Simulation summary

According to optB88-vdW//rev-vdW-DF2, Ti(NH3)* dissociation to Ti* + NH3* over N/Ti-terminated TiN(100) (remark: this method puts whole depositions too far uphill) has a reaction energy with each species adsorbed separately of 0.21 eV.

According to RPBE//rev-vdW-DF2, the step in which adsorbed CH2CH(C)O and adsorbed O react to give adsorbed CHCH(C)O and adsorbed OH on Rh(211) (remark: not checked against measurements) has a reaction energy with each species adsorbed separately of 0.22 eV.

According to r2SCAN+rVV10, the reaction C4H10O3P* + H2 → BuPO3H2 + H* at a full inhibitor layer of butylphosphonic acid (bound by BuPO3H2 → PC4H10O3* + ½ H2; 5.4 per nm²) on bare Cu(111) (1.48 nm² cell) (remark: this method missed its lab check on layers' densities and losses) has a ΔE, separated reactants → adsorbed products of -0.24 eV, a net reaction energy with reactants and products at infinite separation of 1.64 eV and a product desorption energy of 1.88 eV.

According to rev-vdW-DF2, the reaction Ir(CH2CCH2)* → Ir* + CH2CCH2* on Si-terminated IrSi(011) (axes b < a < c) (remark: this method puts whole depositions too far uphill) has a reaction energy with each species adsorbed separately of 0.58 eV.

According to optB88-vdW//rev-vdW-DF2, the reaction Mo(NH)Cl4* → MoCl4* + NH* on Mo/N-terminated β-Mo2N(001) (remark: this method puts whole depositions too far uphill) has a reaction energy with each species adsorbed separately of -0.65 eV.

According to RPBE//rev-vdW-DF2, the reaction MoCp(CO)2(NO)* → Mo(CO)2(NO)* + (Cp)* on Mo(110) (remark: this method puts whole depositions too far uphill) has a reaction energy with each species adsorbed separately of 0.49 eV.

At the rev-vdW-DF2//r2SCAN+rVV10 level, the reaction Cl* + H* → HCl(g) (recombinative desorption) at the two atoms of one dimer (Si-Cl and Si-H) on otherwise H-covered Si(001)-2×1, strained by −3.0% in its plane (2.22 nm² cell) (remark: not checked against measurements) shows an E_rxn to fully separated products of 2.79 eV, an energy change of reaction up to the adsorbed products of 2.50 eV and an E_des of the gaseous product of 0.29 eV.

At the r2SCAN+rVV10 level, the reaction OH* + MeSO3H → O3SMe* + H2O (MeSO3H = methanesulfonic acid) on methylated amorphous SiO2 (a model of SiOCH), with 2.8 Si-CH3 and 1.4 OH per nm² (1.45 nm² cell) (remark: not checked against measurements; one patch of a glass that a learned potential made; the slab may have a lower form) shows a ΔE, separated reactants → adsorbed products of -0.64 eV, a net reaction energy with reactants and products at infinite separation of -0.25 eV and a product desorption energy of 0.39 eV.

According to RPBE//rev-vdW-DF2, Al(CH3CH(CH2)CH3)Cl* → Al(CH3CH(CH2)CH3)* + Cl* on Al-terminated Al3Ti(110) (remark: this method puts whole depositions too far uphill) has a reaction energy with each species adsorbed separately of 0.19 eV.

At the r2SCAN+rVV10//rev-vdW-DF2 level, the reaction Al(dmap)(CH3)2* → Al(CH3)2* + dmap* on Al-terminated θ-CuAl2(001) (dmap: 1-dimethylamino-2-propoxide) (remark: this method puts whole depositions too far uphill) shows a reaction energy with each species adsorbed separately of 0.09 eV.

At the rev-vdW-DF2//r2SCAN+rVV10 level, the reaction HfCp2Cl2 → C10H9Cl2Hf* + H* (by C-H scission; HfCp2Cl2 = dichlorobis(cyclopentadienyl)hafnium) at a full inhibitor layer of butanethiol (bound by BuSH → C4H9S* + ½ H2; 5.7 per nm²), less one molecule per cell, on bare Ru(0001) surface (in-plane cell area 1.57 nm²) (remark: not checked against measurements) shows a ΔE, separated reactants → adsorbed products of 0.85 eV.

According to r2SCAN+rVV10, the reaction Mo(PhEt)2 → Mo(PhEt)* + PhEt (Mo(PhEt)2 = bis(ethylbenzene)molybdenum) on amorphous Ta2O5 with 4.7 OH per nm² (1.27 nm² cell) (remark: not checked against measurements; one patch of a glass that a learned potential made; the slab has a lower form) has a net reaction energy with reactants and products at infinite separation of 0.17 eV.

According to optB88-vdW//rev-vdW-DF2, the reaction CH2CCH* → CH2C* + CH* on Ir(111) (remark: not checked against measurements) has a reaction energy with each species adsorbed separately of -0.58 eV.

According to rev-vdW-DF2//r2SCAN+rVV10, the reaction [C2H5O]* + MoCl5 → Cl* + [C2H5O]MoCl4 at a full inhibitor layer of ethanol (bound by EtOH + OH* → C2H5O* + H2O; 5.9 per nm²) on amorphous HfO2 with 6.7×10¹⁴ OH/cm² (in-plane cell area 1.19 nm²) (remark: not checked against measurements; one patch of a glass that a learned potential made) has a ΔE, separated reactants → adsorbed products of -1.27 eV and a net reaction energy with reactants and products at infinite separation of -0.51 eV.

According to r2SCAN+rVV10//rev-vdW-DF2, the step in which adsorbed NH3 and adsorbed I react to give adsorbed NH2 and adsorbed HI on Co(0001) (remark: not checked against measurements) has a reaction energy with each species adsorbed separately of 2.09 eV.

At the r2SCAN+rVV10//rev-vdW-DF2 level, CH2* dissociation to CH* + H* on Si-terminated PtSi(011) (cell axes ordered b < a < c) (remark: not checked against measurements; the surface itself rearranges) shows a reaction energy with each species adsorbed separately of 0.35 eV.

According to r2SCAN+rVV10//rev-vdW-DF2, the reaction cyclo[CH2CH2CH2CH2CH2CH]* → cyclo[CH2CH2CH2CH2CHCH]* + H* on Si-terminated tetragonal WSi2(112) (remark: not checked against measurements) has a reaction energy with each species adsorbed separately of 0.13 eV.

At the RPBE//rev-vdW-DF2 level, the reaction Sc(N(CH3)2)3* → Sc(CH3NCH2)(N(CH3)2)2* + H* on Al/Sc-terminated Al3Sc(111) (remark: this method puts whole depositions too far uphill) shows a reaction energy with each species adsorbed separately of 0.18 eV.

At the RPBE//rev-vdW-DF2 level, the reaction CH3CO* → CH3C* + O* on Ni/Si-terminated NiSi(111) (remark: not checked against measurements) shows a reaction energy with each species adsorbed separately of -0.65 eV.

According to RPBE//rev-vdW-DF2, the surface reaction Pt(CH3C(O)CHC(CH2)O)_ads → Pt_ads + CH3C(O)CHC(CH2)O_ads on Pt(111) (remark: this method puts whole depositions too far uphill) has a reaction energy with each species adsorbed separately of 0.55 eV.

According to rev-vdW-DF2, CH3OH(a) → CH3O(a) + H(a) on CoAl(110)-Al/Co (remark: not checked against measurements) has a reaction energy with each species adsorbed separately of -1.27 eV.

At the r2SCAN+rVV10//rev-vdW-DF2 level, the reaction SiCl2CH2CHCH2* → CH2CHCH2* + SiCl2* on Si-terminated MnP-type RhSi(011) (axes b < a < c) (remark: not checked against measurements) shows a reaction energy with each species adsorbed separately of -0.09 eV.

At the optB88-vdW//rev-vdW-DF2 level, surface decomposition of SiHF2* to SiHF* + F* on the Si termination of CoSi2(111) (remark: not checked against measurements) shows a reaction energy with each species adsorbed separately of 0.31 eV.

At the rev-vdW-DF2 level, the reaction cyclo[CH(SiI3)CHCHCHCH]* → cyclo[CH(SiI2)CHCHCHCH]* + I* on Si-terminated Mo3Si(110) (remark: not checked against measurements) shows a reaction energy with each species adsorbed separately of -1.02 eV.